First-principles data

When an O atom (bonded to 1 In and 1 Ga; 3.37 Å from the defect) at interstitial H (charge -1; as H on metal; nearest metals Zn at 1.7 Å, Zn at 1.7 Å, Ga at 2.8 Å, Zn at 3.4 Å and Ga at 3.5 Å) in amorphous form of InGaZnO4 is calculated with LAK on r2SCAN geometries (remark: such values missed their lab check; a learned potential made the glass; usually not the lowest form at this charge; includes a lasting rearrangement of the glass), the ¹⁷O C_Q is -5.25 MHz.